Calculated properties

LaTa2Ge2 [I4/mmm]; r²SCAN; calculated density: 10.36 g/cm3; energy relative to competing phases: 21 meV per atom; E$_{coh}$ per atom: 6.12 eV/atom; Fermi-level density of states: 0.32 per eV per atom
CuCdVO4 [Cmcm], (010) surface; r2SCAN+U+rVV10; ionization potential (IP): 6.2 eV